HSE06 gives ZnHgTe₂ [P4̄m2] a computed Eg^dir of 0.97 eV and a computed band gap including spin-orbit coupling of 0.67 eV.

r2SCAN predicts that IrOsY [Amm2] has an enthalpy of formation of -0.60 eV atom⁻¹.

r2SCAN gives Ga₆AgBa₄AsSe₁₀S₆ [Pm] a total magnetic moment per atom of 0.00 Bohr magnetons per atom.

r2SCAN gives the (112̄2) face of AlGa₂P₃ [P3m1] a surface energy of 1.14 J/m².

HSE06 gives BiInLaN [P6₃mc] an enthalpy of formation of -0.66 eV atom⁻¹.

r2SCAN predicts that Ni₆AcLa₂B₆C₃ [Immm] has a total magnetic moment per atom of 0.00 Bohr magnetons per atom.

r2SCAN predicts that Sr2GaMoO5N [Cc] has a calculated density of 4.32 g cm⁻³, an energy above the lowest-energy combination of other phases of 154 meV atom⁻¹ and a cohesion energy of 5.33 eV atom⁻¹.

r2SCAN predicts that AlIr₂Sc [Fm3̄m] has a calculated density of 12.72 g cm⁻³, an energy above the lowest-energy combination of other phases of -10 meV atom⁻¹, a cohesion energy of 6.56 eV atom⁻¹ and a total DOS at the Fermi energy of 0.06 per eV per atom.